First-principles data

| Formula | Symmetry | System | Functional | HSE06 refractive index at 1550 nm | Δn at 1550 nm (HSE06 bands) |
|---|---|---|---|---|---|
| MoTe2 | P6_3/mmc | wavelength: 1550 | HSE06 hybrid DFT | 4.07 | 0.514 |